DFT results

| Formula | Case | Theory | Remark | Ionization energy [eV] |
|---|---|---|---|---|
| In2ClBr | sheet, +1% biaxial strain in its plane | r2SCAN | doubtful | 5.31 |
| ordered Hf₀.₅Zr₀.₅Si₀.₅Ge₀.₅Te₄ | ultrathin sheet, +1% uniaxial strain along a shortest lattice vector | r2SCAN | doubtful | 5.08 |
| Bi1 In2 Sb1 Te6 | ultrathin sheet, +2% uniaxial strain along a shortest lattice vector | HSEsol | doubtful: the step to a band edge, which was taken from another method's bands, may not hold here | 5.56 |
| ordered SnS₀.₂₅Se₁.₇₅ | ultrathin sheet | PBEsol | doubtful | 6.11 |
| GaS | sheet, +0.5% uniaxial strain in its plane, at right angles to a shortest lattice vector | HSE06@PBE | - | 6.79 |
| Bi1 Br6 V1 | ultrathin sheet, +2% uniaxial strain along a shortest lattice vector | PBEsol | - | 5.53 |
| ordered VS₁.₅Se₀.₅ | ultrathin sheet, +2% biaxial strain in its plane | r2SCAN+rVV10 | doubtful | 6.00 |
| GeC | sheet, +1.6% uniaxial strain along a shortest lattice vector, other dimensions held | revPBE+D3(BJ) | - | 4.74 |
| As1 Br1 Cd2 | ultrathin sheet | HSE06 | doubtful | 5.00 |
| InGaTe2 | sheet | revTPSS | doubtful | 5.42 |
| Ga3Se2S | sheet | PBE | - | 5.94 |
| Sb1 Sc1 Se1 Te2 | ultrathin sheet | rSCAN | doubtful | 4.52 |
| Sn3SSe5 | sheet | HSE06 | doubtful | 6.65 |
| cupric fluoride (CuF₂) | ultrathin sheet | MS2 | - | 7.77 |
| ordered Ge₀.₅Sn₀.₅Se₂ | ultrathin sheet, +1.6% biaxial strain in its plane | LDA | - | 6.19 |
| GeSnS2Se2 | sheet, on the lattice of ZrSnS2Se2 | PBEsol | - | 6.19 |
| Bi1 Sc1 Se1 Te2 | ultrathin sheet, +4.8% uniaxial strain along a shortest lattice vector | PBEsol | - | 5.55 |
| lead diiodide (PbI₂) | ultrathin sheet | TPSS | - | 6.53 |
| Bi2Se3 | sheet | r2SCAN+D3(BJ) | - | 6.18 |
| gallium(II) selenide (GaSe) | ultrathin sheet, +0.75% biaxial strain in its plane | vdW-DF2 | - | 5.96 |
| Cd1 S1 Se1 Sn1 | ultrathin sheet | HSE06 | doubtful | 4.41 |
| Cd1 S2 Sn1 | ultrathin sheet, on the lattice of SnCdSe2 | PBE | doubtful | 5.63 |
| I2 Nb1 S1 | ultrathin sheet | LDA | - | 5.43 |
| PbP | sheet | LAK | - | 5.64 |
| WTe2 | sheet, +0.75% biaxial strain in its plane | SCAN | - | 4.86 |
| Pt4S5Te2Se | sheet | PBEsol | doubtful | 5.13 |
| antimony oxysulfide (Sb₂OS₂) | ultrathin sheet, +1.2% uniaxial strain in its plane, at right angles to a shortest lattice vector | LDA | - | 5.60 |
| manganese thiophosphate (MnPS₃) | ultrathin sheet, on the lattice of MnPSe3 | optB86b-vdW | - | 5.58 |
| P | sheet, +1.6% uniaxial strain along a shortest lattice vector | RPBE | - | 5.02 |
| tungsten disulphide (WS₂) | ultrathin sheet, +4.5% uniaxial strain along a shortest lattice vector | PBE0@PBE | - | 6.25 |
| HSnPS3 | sheet | HSEsol | - | 6.29 |
| Br1 N1 Zn2 | ultrathin sheet | PW91 | doubtful | 4.32 |